DFT results

| Formula | Case | Method | Energy relative to the ferromagnetic start [meV per Ni atom] |
|---|---|---|---|
| Ni | spin-unpolarized | DFT (PBEsol) | 52.12 |